DFT results

HISS run on O vacancy near the interface of HfO2/SiO2 on Si(001) (model 2), a-SiO2, 2.6 Å from interface 1 = upper Si(001) surface in contact with SiO2 (remark: one site in one model; shallow levels aren't counted) finished: single stable charge state over the full range of E_F in the Si gap = 0.00 e